Computed values

Calculations on S substituting for Al at the Σ5 (310)[001] symmetric tilt grain boundary in CsCl-type RuAl (1.18 solute atoms per nm²) with r2SCAN + Landauer transport (remark: this method missed its lab check on pure metals' clean boundaries; may not be converged) yield a segregation-induced change in GB specific resistance of 0 fΩ m², a specific resistance of 2.39 fΩ m², a mean probability of electron backscattering at the interface of 75.8 % and a Landauer–Büttiker conductance per unit area of 0.3165 ×10¹⁵ S/m².

With LAK + Landauer transport, we obtain for magnesium at the Σ5 [001](310) symmetrical tilt grain boundary in fcc copper (taking the place of copper atoms, 1.24 solute atoms per square nanometre) (remark: the same calculation in r2SCAN missed its lab check on pure metals' clean boundaries; may not be converged) a segregation-induced change in GB specific resistance of -0.006 fΩ m², a specific resistance of 0.151 fΩ m², a mean probability of electron backscattering at the interface of 14.7 % and a Landauer–Büttiker conductance per unit area of 0.9737 ×10¹⁵ S/m².

Calculations on Ta at the (10-12)[1-210] symmetric tilt grain boundary in hcp Ru (substituting for Ru, 2.92 solute atoms per nm²) with PBEsol + Landauer transport (remark: the same calculation in r2SCAN missed its lab check on pure metals' clean boundaries; may not be converged) yield a segregation-induced change in GB specific resistance of -0.005 fΩ m², a specific resistance of 0.539 fΩ m², a mean probability of electron backscattering at the interface of 48.3 % and a Landauer–Büttiker conductance per unit area of 0.8948 ×10¹⁵ S/m².

Calculations on O at the asymmetric 33.6° grain boundary (-2 -13 5)/(-3 -3 2) (Σ33) in bcc Mo (lowest-energy structure located, 1.43 solutes per nm²) with r2SCAN + Landauer transport (remark: this method missed its lab check on pure metals' clean boundaries) yield a segregation-induced change in GB specific resistance of 0.096 fΩ m², a specific resistance of 0.934 fΩ m², a mean probability of electron backscattering into the (-2 -13 5) grain for incidence from that grain of 53.5 %, a mean probability of electron backscattering into the (-3 -3 2) grain for incidence from that grain of 52.8 % and a Landauer–Büttiker conductance per unit area of 0.5689 ×10¹⁵ S/m².

Calculations on the P-doped Σ3 (112)[1-10] symmetric tilt grain boundary of fcc Ir (interstitial dopant, areal concentration 2.76×10¹⁸ m⁻²) with LAK + Landauer transport (remark: the same calculation in r2SCAN missed its lab check on pure metals' clean boundaries; may not be converged) yield a segregation-induced change in GB specific resistance of -0.121 fΩ m², a specific resistance of 0.482 fΩ m², a mean probability of electron backscattering at the interface of 48.7 % and a Landauer–Büttiker conductance per unit area of 1.009 ×10¹⁵ S/m².

With LDA + Landauer transport, we obtain for Mn segregated to the Σ11 (113)[1-10] symmetric tilt GB in face-centred cubic Rh (taking the place of rhodium atoms, 8.35 solute atoms per square nanometre) (remark: the same calculation in r2SCAN missed its lab check on pure metals' clean boundaries; what a magnetic solute adds depends strongly on the functional; may not be converged) a segregation-induced change in GB specific resistance of 0.203 fΩ m², a specific resistance of 0.404 fΩ m², a mean probability of electron backscattering at the interface of 48.7 % and a Landauer–Büttiker conductance per unit area of 1.205 ×10¹⁵ S/m².

With LDA + Landauer transport, we obtain for Mn substituting for Al at the Σ5 (310)[001] symmetric tilt grain boundary in CsCl-type NiAl (1.29 solute atoms per nm²) (remark: the same calculation in r2SCAN missed its lab check on pure metals' clean boundaries; what a magnetic solute adds depends strongly on the functional; may not be converged) a segregation-induced change in GB specific resistance of 0.045 fΩ m², a specific resistance of 0.594 fΩ m², a mean probability of electron backscattering at the interface of 37.5 % and a Landauer–Büttiker conductance per unit area of 0.6308 ×10¹⁵ S/m².

Calculations on B at the Σ9 (114)[1-10] symmetric tilt grain boundary in bcc W (interstitial, 4.69 solute atoms per nm²) with r2SCAN + Landauer transport (remark: this method missed its lab check on pure metals' clean boundaries; the functionals differ widely on the added resistance; may not be converged) yield a segregation-induced change in GB specific resistance of 0.24 fΩ m², a specific resistance of 1.56 fΩ m², a mean probability of electron backscattering at the interface of 57.6 % and a Landauer–Büttiker conductance per unit area of 0.3685 ×10¹⁵ S/m².

With LAK + Landauer transport, we obtain for fluorine incorporated interstitially at the boundary between (101) twins in the C54 phase of TiSi₂ (1.24 solute atoms per nm², axes named a < b < c) (remark: the same calculation in r2SCAN missed its lab check on pure metals' clean boundaries; may not be converged) a segregation-induced change in GB specific resistance of 0.128 fΩ m², a specific resistance of 1.09 fΩ m², a mean probability of electron backscattering at the interface of 41.4 % and a Landauer–Büttiker conductance per unit area of 0.3792 ×10¹⁵ S/m².

Calculations on Ni-for-Si substitution at the (101) twin boundary of MnP-structure NiSi (boundary loaded with 1.98 solute atoms per nm²) with r2SCAN + Landauer transport (remark: this method missed its lab check on pure metals' clean boundaries; a lower structure may exist; may not be converged) yield a segregation-induced change in GB specific resistance of 1.09 fΩ m², a specific resistance of 2.76 fΩ m², a mean probability of electron backscattering at the interface of 63.3 % and a Landauer–Büttiker conductance per unit area of 0.2290 ×10¹⁵ S/m².

Calculations on C at the asymmetric 61.9° grain boundary (1 -5 5)/(-7 -1 1) (Σ17) in fluorite CoSi2 (lowest-energy structure located, 3.96 solutes per nm²) with LAK + Landauer transport (remark: the same calculation in r2SCAN missed its lab check on pure metals' clean boundaries; a lower structure may exist; may not be converged) yield a segregation-induced change in GB specific resistance of -0.9 fΩ m², a specific resistance of 2.19 fΩ m², a mean probability of electron backscattering into the (1 -5 5) grain for incidence from that grain of 63.6 %, a mean probability of electron backscattering into the (-7 -1 1) grain for incidence from that grain of 63.1 % and a Landauer–Büttiker conductance per unit area of 0.2893 ×10¹⁵ S/m².